Simulation summary

At the DFT-PBEsol level, a neutral Si-site vacancy in ordered Ge0.5Si0.5O2 (Cmmm) (simulation box of 24 atoms) shows an average outward relaxation of the first-neighbor shell around the defect of 0.123 angstrom and a maximum atomic displacement in the host lattice of 0.190 angstrom.

According to DFT (LDA), a neutral Sr-site vacancy in fluorite-type SrF2 (simulation box of 24 atoms) has an average outward relaxation of the first-neighbor shell around the defect of 0.148 angstrom and a maximum atomic displacement in the host lattice of 0.148 angstrom.

At the rev-vdW-DF2 level, a neutral Te-site vacancy (site 7 of 7) in ordered MoSe0.25Te1.75 (Pm) (simulation box of 24 atoms) shows an average outward relaxation of the first-neighbor shell around the defect of -0.076 angstrom and a maximum atomic displacement in the host lattice of 0.091 angstrom.

At the rev-vdW-DF2 level, a neutral Te-site vacancy (site 6 of 6) in Mo4SSeTe6 (P3m1) (simulation box of 36 atoms) shows an average outward relaxation of the first-neighbor shell around the defect of 0.003 angstrom and a maximum atomic displacement in the host lattice of 0.051 angstrom.

According to PBE+D3(BJ), a neutral Zr-on-Hf antisite in Hf2Zr2SnS10 (P-3m1) (45-atom cell) has an average outward relaxation of the first-neighbor shell around the defect of 0.019 angstrom and a maximum atomic displacement in the host lattice of 0.020 angstrom.

According to DFT-PBE, neutral antisite As on the Ga sublattice in In2GaSbAs2 (P3m1) (simulation box of 24 atoms) has an average outward relaxation of the first-neighbor shell around the defect of 0.090 angstrom and a maximum atomic displacement in the host lattice of 0.110 angstrom.

According to DFT-PBEsol, a neutral Al-site vacancy in In3AlP2Sb2 (R3m) (simulation box of 32 atoms) has an average outward relaxation of the first-neighbor shell around the defect of -0.463 angstrom and a maximum atomic displacement in the host lattice of 2.041 angstrom.

According to DFT-r2SCAN, a neutral C vacancy in Sc3C2F (P-3m1) (24-atom cell) has an average outward relaxation of the first-neighbor shell around the defect of 0.076 angstrom and a maximum atomic displacement in the host lattice of 0.128 angstrom.

At the DFT-r2SCAN level, a neutral C-site vacancy in Nb2WCN2 (P3m1) (simulation box of 24 atoms) shows an average outward relaxation of the first-neighbor shell around the defect of 0.009 angstrom and a maximum atomic displacement in the host lattice of 0.022 angstrom.

At the DFT-r2SCAN level, a neutral Ta-site vacancy (site 2 of 2) in ordered Ta0.75Nb0.25C (I4/mmm) (simulation box of 32 atoms) shows an average outward relaxation of the first-neighbor shell around the defect of 0.034 angstrom and a maximum atomic displacement in the host lattice of 0.094 angstrom.

According to rev-vdW-DF2, a neutral Ge-site vacancy (site 1 of 2) in YGe2InTe5 (P3m1) (simulation box of 36 atoms) has an average outward relaxation of the first-neighbor shell around the defect of 0.024 angstrom and a maximum atomic displacement in the host lattice of 0.293 angstrom.

At the DFT-PBE level, a neutral O-site vacancy (site 1 of 4) in NbTi3O8 (P2/m) (simulation box of 24 atoms) shows an average outward relaxation of the first-neighbor shell around the defect of 0.282 angstrom and a maximum atomic displacement in the host lattice of 0.444 angstrom.